Computed values

Crystal; Case; Functional; Remark; Result
the reaction SiBr* → Br* + Si* on Si-terminated TiSi(210) (axes b < c < a); -; optB88-vdW//rev-vdW-DF2; the same calculation in rev-vdW-DF2 missed its lab check; barrier height from the adsorbed reactant to the transition state 0.08 eV
surface reaction SiH₃CH₃(a) → CH₃(a) + SiH₃(a) over Si-terminated IrSi(011) (axes b < a < c); -; r2SCAN+rVV10//rev-vdW-DF2; "the same calculation in rev-vdW-DF2 missed its lab check; it probably has a faster way to split; further bonds break past the saddle"; "barrier height from the adsorbed reactant to the transition state 1.50 eV; E_TS − E(gas-phase reactant) 1.01 eV"
AlH(CH₃)₂Cl(ads) → AlH(CH₃)Cl(ads) + CH₃(ads) on mixed-terminated (Al/Ni) NiAl(110); -; rev-vdW-DF2; "this method missed its lab check; an earlier saddle may be higher"; barrier height from the adsorbed reactant to the transition state 0.40 eV
the reaction MoO(OH)I2* → MoO2I2* + H* on Mo(110); -; rev-vdW-DF2; this method missed its lab check; barrier height from the adsorbed reactant to the transition state 0.57 eV
reaction Ru(CH2CHCH2)(cod)* → Ru(cod)* + CH2CHCH2* on Ru(0001); cod: 1,5-cyclooctadiene; optB88-vdW//rev-vdW-DF2; "the same calculation in rev-vdW-DF2 missed its lab check; the saddle has no imaginary mode on a rigid slab"; barrier height from the adsorbed reactant to the transition state 0.16 eV
dissociation of SiCl₄* into SiCl₃* and Cl* on the Si-terminated HfSi(210) surface (lattice parameters b < c < a); -; rev-vdW-DF2; "this method missed its lab check; the saddle is mainly another motion than the bond's breaking"; "barrier height from the adsorbed reactant to the transition state 0.23 eV; E_TS − E(gas-phase reactant) -0.41 eV"
SiCl₂SiCl₃(ads) → SiCl₃(ads) + SiCl₂(ads) on mixed-terminated (Co/Si) CoSi₂(110); -; rev-vdW-DF2; this method missed its lab check; barrier height from the adsorbed reactant to the transition state 0.59 eV
the reaction Al(CH3)Br2* → Al(CH3)Br* + Br* on Al/Sc-terminated Al3Sc(111); -; RPBE//rev-vdW-DF2; -; "barrier height from the adsorbed reactant to the transition state 0.10 eV; E_TS − E(gas-phase reactant) -0.83 eV"
decomposition of HCHO* into HCO* and H* over Ni/Si-terminated NiSi(010) (lattice constants ordered b < a < c); -; r2SCAN+rVV10//rev-vdW-DF2; the same calculation in rev-vdW-DF2 missed its lab check; "barrier height from the adsorbed reactant to the transition state 0.92 eV; E_TS − E(gas-phase reactant) -1.85 eV"
the reaction SiHF* → SiH* + F* on Si/Ti-terminated C54-TiSi2(131) (axes a < b < c); -; RPBE//rev-vdW-DF2; the saddle is mainly another motion than the bond's breaking; barrier height from the adsorbed reactant to the transition state 0.24 eV
splitting of surface-bound SiH₂Cl₂ into surface-bound SiHCl₂ and H on the Co/Si-terminated (100) face of CoSi already carrying 8.5 adsorbed chlorine atoms per square nanometer; cell cross-section 1.17 nm^2; RPBE//rev-vdW-DF2; "the surface itself rearranges; it may split as it lands; getting through the layer probably has a higher barrier; the reactant is unbound in this method, so this means little; the top lies below the separated reactants or products"; barrier height from the adsorbed reactant to the transition state 1.96 eV
the reaction AlCpCl2* → AlCpCl* + Cl* on Al/Ir-terminated IrAl(110); -; RPBE//rev-vdW-DF2; the saddle has no imaginary mode on a rigid slab; "barrier height from the adsorbed reactant to the transition state 0.43 eV; E_TS − E(gas-phase reactant) -0.89 eV"
reaction Al(CH3)2(Cp)* → Al(CH3)2* + (Cp)* on Al-terminated RuAl(100); -; rev-vdW-DF2; this method missed its lab check; "barrier height from the adsorbed reactant to the transition state 0.19 eV; E_TS − E(gas-phase reactant) -1.43 eV"
the reaction AlF3* → AlF2* + F* on Rh(111); -; r2SCAN+rVV10//rev-vdW-DF2; "the same calculation in rev-vdW-DF2 missed its lab check; the slab's lower magnetic state isn't used"; "barrier height from the adsorbed reactant to the transition state 1.20 eV; E_TS − E(gas-phase reactant) -0.49 eV"
*CH₃C(CH)CH₃ → *CH₃C(C)CH₃ + *H over Ni(111); -; rev-vdW-DF2; this method missed its lab check; barrier height from the adsorbed reactant to the transition state 0.27 eV
formation of cyclo[CH₂CH₂CH₂CHCH]* and H* from cyclo[CH₂CH₂CH₂CH₂CH]* on the Co(0001) facet; -; RPBE//rev-vdW-DF2; -; barrier height from the adsorbed reactant to the transition state 0.22 eV
reaction Ni(dmap)2* → Ni(CH3N(CH3)CH2C(CH3)O)(dmap)* + H* on Si-terminated NiSi2(111); dmap: 1-dimethylamino-2-propoxide; optB88-vdW//rev-vdW-DF2; "the same calculation in rev-vdW-DF2 missed its lab check; only an estimate, as no saddle converged"; "barrier height from the adsorbed reactant to the transition state 0.57 eV; E_TS − E(gas-phase reactant) -1.12 eV"
*CH₃CH₂CH₂C → *CH₃CH₂CHC + *H over Pt(111); -; RPBE//rev-vdW-DF2; -; barrier height from the adsorbed reactant to the transition state 1.11 eV
the reaction Al(acac)(CH3)2* → Al(CH3)2* + acac* on Al/Co-terminated CoAl(110); acac: acetylacetonate; optB88-vdW//rev-vdW-DF2; "the same calculation in rev-vdW-DF2 missed its lab check; the program warned about an electronic state; only an estimate, as no saddle converged"; "barrier height from the adsorbed reactant to the transition state 1.03 eV; E_TS − E(gas-phase reactant) -0.78 eV"
AlH₂F* → AlH₂* + F* on the Al-terminated Al₃Ti(110) surface; -; rev-vdW-DF2; this method missed its lab check; "barrier height from the adsorbed reactant to the transition state 0.57 eV; E_TS − E(gas-phase reactant) -1.27 eV"
CH₃NH(a) → CH₃(a) + NH(a) on the iridium (111) surface; -; RPBE//rev-vdW-DF2; -; barrier height from the adsorbed reactant to the transition state 1.79 eV
chain-C6(ad) → CCCCC(ad) + C(ad) on the Si termination of Mo₃Si(110); chain-C6: a chain of bare carbon atoms; r2SCAN+rVV10//rev-vdW-DF2; the same calculation in rev-vdW-DF2 missed its lab check; barrier height from the adsorbed reactant to the transition state 1.05 eV
reaction Ta((CH3)3CN)(N(CH3)2)3* → Ta((CH3)3CN)(N(CH3)2)2* + N(CH3)2* on Si-terminated TaSi2(10-12); -; rev-vdW-DF2; this method missed its lab check; "barrier height from the adsorbed reactant to the transition state 0.53 eV; E_TS − E(gas-phase reactant) -1.76 eV"
H elimination from cyclo[CCH₂CHCHCHCHCHCH]* to give cyclo[CCH₂CCHCHCHCHCH]* + H* on the Si-terminated (011) face of PtSi (b < a < c); -; rev-vdW-DF2; this method missed its lab check; barrier height from the adsorbed reactant to the transition state 1.55 eV
elementary step Rh(CH₂CHCH₂)₂* → Rh(CH₂CHCH₂)* + CH₂CHCH₂* on Si-terminated RhSi(011) in the MnP structure (b < a < c setting); -; r2SCAN+rVV10//rev-vdW-DF2; the same calculation in rev-vdW-DF2 missed its lab check; barrier height from the adsorbed reactant to the transition state 0.57 eV
C₂H₄* → CH₂CH* + H* on the Si-terminated tetragonal MoSi₂(112) surface; -; rev-vdW-DF2; "this method missed its lab check; the surface itself rearranges"; "barrier height from the adsorbed reactant to the transition state 1.19 eV; E_TS − E(gas-phase reactant) -0.12 eV"
Cp_ad → CHCHCHCHCH_ad reaction on the (110) face of W; -; RPBE//rev-vdW-DF2; -; barrier height from the adsorbed reactant to the transition state 0.50 eV